Computed values

Si(100)-(2×1), with one Cl on each dimer atom, one impact of a neutral 25 eV Ne atom, incident along the normal, on a line that passes 1.91 Å from Si 1.2 Å below the top and 0.14 Å from Si 2.5 Å below the top, slab at 0 K, depths below the host's highest atom, negative above it by r²SCAN molecular dynamics (remark: one trajectory, not a mean) → distance from the projectile to its nearest atom (at 0.8 fs) 3.23 Å, distance from the projectile to its nearest atom (at 5 fs) 2.89 Å, distance from the projectile to its nearest atom (at 9.3 fs) 2.66 Å, distance from the projectile to its nearest atom (at 13.5 fs) 2.60 Å, distance from the projectile to its nearest atom (at 17.7 fs) 2.69 Å, distance from the projectile to its nearest atom (at 21.9 fs) 2.66 Å
HfO2(-111) (monoclinic, fluorinated, 18.3 F/nm²), one impact of a neutral 25 eV Ar atom, incident along the normal, on a line that passes 1.88 Å from F 1.8 Å above the top and 1.18 Å from F 1.2 Å above the top, slab at 0 K, depths below the host's highest atom, negative above it by r²SCAN molecular dynamics (remark: one trajectory, not a mean) → distance from the projectile to its nearest atom (at 37.9 fs) 2.01 Å, distance from the projectile to its nearest atom (at 71.5 fs) 2.39 Å, distance from the projectile to its nearest atom (at 130.7 fs) 2.74 Å, distance from the projectile to its nearest atom (at 157.1 fs) 2.63 Å, distance from the projectile to its nearest atom (at 184.1 fs) 2.56 Å, distance from the projectile to its nearest atom (at 237.9 fs) 3.42 Å
bare Ru(0001), one impact of a neutral 5 eV Cl atom, incident along the normal, on a line that passes 0.77 Å from Ru at the top and 1.30 Å from Ru 2.0 Å below the top, slab at 0 K, depths below the host's highest atom, negative above it by r²SCAN molecular dynamics (remark: one trajectory, not a mean) → distance from the projectile to its nearest atom (at 1.3 fs) 3.41 Å, distance from the projectile to its nearest atom (at 11.3 fs) 2.79 Å, distance from the projectile to its nearest atom (at 20.7 fs) 2.18 Å, distance from the projectile to its nearest atom (at 31.6 fs) 1.70 Å, distance from the projectile to its nearest atom (at 33.6 fs) 1.72 Å, distance from the projectile to its nearest atom (at 48.2 fs) 2.20 Å